Calculated properties

We ran Stillinger-Weber (force field) on wurtzite CdS (uniaxial strain ∥ [11-20]: +3%) and found that its E_strain is 6.975 meV/atom and its uniaxial tensile stress (negative in compression) is 2.966 GPa.

We ran DFT-PBEsol on ordered Sn0.5Si0.5C (P63mc, #186) (uniaxial strain ∥ [0001]: -0.5%) (remark: doubtful: it includes the strain energy of another functional's geometry) and found that its E_strain is -0.452 meV/atom.

We ran DFT-r2SCAN on chalcopyrite CuGaSe2 (+2.4% (001) biaxial strain, out-of-plane dimension fixed) (remark: doubtful) and found that its E_strain is 11.01 meV/atom.

When CsTlBrF2 (Imm2, #44) (uniaxial strain ∥ [001]: +2%) is calculated with DFT (LDA), the E_strain is 0.543 meV/atom and the uniaxial tensile stress (negative in compression) is 0.369 GPa.